DFT results

| compound | space group | case | theory | remark | highest-frequency Γ mode without LO–TO splitting [cm⁻¹] |
|---|---|---|---|---|---|
| dimolybdenum carbide | #162 | - | HSE06 hybrid DFT | without LO-TO splitting | 696 |
| ordered Al0.5Ga1.5NAs | #156 | - | HSE06 hybrid DFT | without LO-TO splitting | 655 |
| Cs2LiInF6 | #164 | - | vdW-DF-cx | without LO-TO splitting | 541 |
| Sr2Fe2OS2H2 | #139 | cell parameters taken from Sr2Fe2OS2F2 | GGA-PBEsol | without LO-TO splitting | 916 |
| chalcopyrite cadmium tin phosphide | #122 | +4.5% [001]/[100] shear strain | GGA-PBEsol | without LO-TO splitting | 340 |
| V4SiTe8 | #216 | - | r2SCAN meta-GGA | doubtful; without LO-TO splitting | 292 |
| AlCdPt2In2 | P-4m2 | on the lattice of MgCdPt2In2 | PET-OMAD-S (machine-learned potential) | without LO-TO splitting | 218 |
| Co3Al | #225 | - | PET-OMat-S (machine-learned potential) | without LO-TO splitting | 342 |
| NiSi2 | Fm-3m | +2.25% biaxial strain in the (110) plane | HSE06 hybrid DFT | without LO-TO splitting | 340 |
| TiMo2Si2C5 | #160 | (0001) in-plane biaxial strain of -2% | GGA-PBEsol | without LO-TO splitting | 800 |
| ordered Mg0.25Cd0.75O | #215 | -0.75% [110] uniaxial strain | HSE12 | without LO-TO splitting | 513 |
| TiNbAl6 | #123 | - | GGA-PBEsol | without LO-TO splitting | 357 |